DFT results

tetragonal NbIr(110) grown on cubic Cu₃VSe₄(100) / r²SCAN+rVV10 / shortest nearest-neighbour distance across the interface 2.49 Å / interface dipole potential -0.200 eV
CdSe₂O₅ [No. 15] / r²SCAN+rVV10 / bulk modulus 44 GPa